Simulation summary

Task: estimate the HSE06 result for missing N atom near the interface of an Al₂O₃ film on Al₀.₂₅Ga₀.₇₅N(0001) (3.5 Å deep in Al₀.₂₅Ga₀.₇₅N from interface 2, the N-polar (0001̄) face of Al₀.₂₅Ga₀.₇₅N in contact with Al₂O₃, 4-fold Ga coordinated) (remark: one site in one model; not converged with the cell's size; this method missed its lab check; includes rebonding).
Answer: mass-weighted displacement ΔQ between the charge states (+3/+1) 8.6 amu^½ Å

Task: estimate the HSE06 result for Sb on Si's site next to interstitial Si in diamond cubic Si (Fd-3m) (net spin 0 μB at charge +3 and 1 μB at charge +2, in a metastable form at charge +2) (remark: the pair isn't bound at some charges).
Answer: mass-weighted displacement ΔQ between the charge states (+3/+2) 2.66 amu^½ Å and largest displacement of an atom between the charge states (+3/+2) 0.44 Å